{"formula": "decomposition of adsorbed Ru(CH2CHCHCH2)(CO) to adsorbed Ru(CH2CHCHCH2) and adsorbed CO on the Ru(0001) surface", "xc": "rev-vdW-DF2", "d(Ru–C) at the transition state for the bond being cleaved [angstrom]": 2.58, "magnitude of the imaginary vibrational wavenumber at the saddle point, slab kept rigid [cm-1]": 72, "net adsorbate charge at the transition state from Bader analysis [e]": -0.18, "zero-point energy correction to the forward activation energy [eV]": 0.07}